Calculated properties

amorphous InGaZnO4 of low density (5.24 g/cm³), O atom (bonded to 2 In and 2 Zn; 3.57 Å from the defect) at an O vacancy holding one H (charge -1; as H on metal; the missing O was bonded to 2 In, 1 Ga and 1 Zn; nearest metals Zn at 1.8 Å, Ga at 1.9 Å, In at 2.0 Å, In at 2.6 Å and In at 3.8 Å) by r2SCAN (remark: such values missed their lab check; a learned potential made the glass; it may ionize in a larger cell; metals trap two of the electrons, and in HSE06 such forms are almost never as stable as charge +1) → quadrupole coupling C_Q of ¹⁷O 1.02 MHz, field-gradient asymmetry η 0.78